Simulation summary

CaPt3O4 in Pm-3n, (211) surface, another cut
functional: r2SCAN+rVV10
surface energy γ: 1.98 J/m²

Li3Ca3Cu2P2 in R3m
functional: r2SCAN meta-GGA
net magnetic moment μ: 0.00 μB/atom